Computed values

Formula  Space group  System  Functional  Electron affinity [eV]  lab value
ZnO  I4/m  (110)-oriented surface, 5.8 Å thick film  HSE  3.46  ZnO (P63mc): electron affinity 4.17 eV